First-principles data

| Crystal | Space group | System | Method | Remark | Result | observed |
|---|---|---|---|---|---|---|
| monoclinic Sc₄Te₄Se | C2/m, #12 | P_Te (5-fold site), 1 in 12 | PBEsol | - | density of states N(E) averaged over approximately E_F ± 0.4 eV 0.401 states/eV per atom | - |
| Nb8Ge | Fmmm | (110) surface, 8.3 Å film | r²SCAN+rVV10 | - | density of states N(E) averaged over approximately E_F ± 0.2 eV 0.905 states/eV per atom | - |
| tetragonal ordered Mg₀.₂Cd₀.₈O | I4/mmm, #139 | - | r2SCAN | - | calculated smallest direct gap 1.444 eV | - |
| Rb3RhF6 | P-1 | neutral Rb vacancy (6-fold site), 30-atom cell, from the pure elements | LDA | doubtful: it includes the strain energy of another functional's geometry | E_f 4.0 eV | - |
| trigonal Al₅InP₃Sb₃ | P3m1, #156 | neutral V_Sb (site 1 of 3), 48-atom cell | BEEF-vdW | doubtful | total spin magnetic moment of the cell 0.333 Bohr magnetons; max. atomic spin moment m_s 0.033 Bohr magnetons | - |
| tetragonal zinc aluminum selenide(1 0 1) surface | I-42m, #121 | 4.9 Å film | HSE06 | - | calculated energy band gap 2.1 eV | bulk ZnAl2Se4 (I-4): band gap = 3.5 eV (single crystal, 298 K) |
| monoclinic VTeSe₄ | C2/m, #12 | Sb_Te, 1 in 6 | PBEsol+DMFT | - | largest persistent d-electron local moment in the paramagnet 1.489 Bohr magnetons; largest instantaneous d-shell magnetic moment 2.207 Bohr magnetons | - |
| orthorhombic CdCu₂SiSe₄ | Pmn2₁, #31 | Nb_Cd, 1 in 4 | HSE06 | - | calculated largest gap near E_F 0.665 eV; calculated HOMO-LUMO gap 0.568 eV; total spin magnetic moment of the cell 1 Bohr magnetons; max. atomic spin moment m_s 0.748 Bohr magnetons | - |